Nb4Cr2Zn7 (R-3m) / GGA-PBE / net magnetization 0.00 μ_B/atom
CdZnS2 (R3m), -0.8% uniaxial strain along [0001] / HSE06@PBE / calculated Eg 2.34 eV
NbSn2S5Se (P3m1) / PBE+D3(BJ) / density of electronic states g(E) within roughly 0.2 eV on either side of the Fermi level 0.284 states/eV per atom
TiTaAl6 (Cmmm), +3% biaxial strain in the (010) plane / GGA-PBEsol / average volume per atom 16.3 A^3/atom
B2 PtAl (Pm-3m) / GGA-PBEsol / B0 200 GPa
Zr2NS (R-3m) / GGA-PBE (remark: doubtful: it includes the strain energy of another functional's geometry) / ΔHf -1.58 eV atom⁻¹
nickel monoboride (NiB) (Pnma) / GGA-PBEsol / ΔHf -0.30 eV atom⁻¹ [experiment: NiB (orthorhombic, Cmcm): formation enthalpy = -46.4 kJ/mol (298 K)]
MgCd2 (Fd-3m) / LDA / average volume per atom 20.5 A^3/atom